DFT results

DFT-HSE06 run on Bi5SbWO12 (P1), +4.5% biaxial strain in the (010) plane, other dimensions held finished: calculated smallest direct gap = 3.573 eV
r²SCAN+D3(BJ) run on rhombohedral WSTe (R3m, no. 160) finished: lowest optical phonon at the zone centre (negative if imaginary) = 20.96 cm⁻¹
DFT-r2SCAN run on rhombohedral Y2Cu3Si (R-3m, no. 166) finished: volume = 17 Å³ per atom
SOGGA run on BeZn2S2Se (I-4m2) finished: volume = 18 Å³ per atom
rVV10 run on trigonal Sn2S2SeTe (P3m1, no. 156), +0.5% [1-100] uniaxial strain finished: density of states within about 0.2 eV of the Fermi level = 0.272 states/eV per atom, energy relative to the unstrained cell = 0.083 meV/atom, uniaxial stress, positive in tension = 0.268 GPa
DFT (LDA) run on tetragonal AgIn2PS2 (I-4m2, no. 119) finished: volume = 24 Å³ per atom
DFT-PBEsol run on orthorhombic Sr2YScPt4Zn2 (C222, no. 21) finished: longitudinal speed of sound in a polycrystal = 3.682 km/s, transverse speed of sound in a polycrystal = 1.750 km/s, elastic Debye temperature = 210.9 K
DFT-r2SCAN run on cubic MgTe (magnesium telluride) (F-43m, no. 216), uniaxial ε_[001] = +2%, ε⊥ = 0 finished: energy relative to the unstrained cell = 2.026 meV/atom, uniaxial stress, positive in tension = 0.955 GPa